Simulation summary

Ti in place of Ru at the RuAl(110) / 3C-SiC(111) (Si-terminated) coincidence interface (interfacial solute density of one atom per 1.64 nm², 13:20 surface cells in coincidence at 16.1°, SiC side strained by 0.8% and -1.3%) was studied in RPBE (remark: not checked against measurements; an idealized interface, with no sites tried inside the SiC), where its segregation energy from a substitutional site in bulk RuAl (negative if bound) (most stable site) equals -0.46 eV.